DFT results

When monoclinic InGaSe2I2 [Cm, monoclinic] is calculated with PET-OMat-S+D3(BJ) (machine-learned potential), the Hill-averaged shear modulus G_H is 7.30 GPa, the E_Hill is 18.92 GPa and the Poisson's ratio (Hill) is 0.296.

When trigonal Rb2KAt3 [P-3m1, trigonal] is calculated with TM, the average electron effective mass is 0.28 m₀.